| Formula | Space group | Method | Result |
|---|---|---|---|
| FrAt2 | No. 12 | r2SCAN+rVV10 | mean electron mass 0.23 m_e |
| BaFeTeO6 | No. 149 | r2SCAN+U shifted to the HSE06 gap | refractive index at long wavelengths 2.15; electronic permittivity 4.64; refractive index at 589 nm 2.08; birefringence at long wavelengths 0.361; birefringence at 589 nm 1.479; onset of direct absorption at 1 per μm 1.60 eV |
| Fe5O7F3 | No. 31 | r2SCAN+U | energy of formation -1.74 eV/atom |
| Ni2PdZn3 | P4/mmm | r2SCAN | volume 12.4 Å³/atom |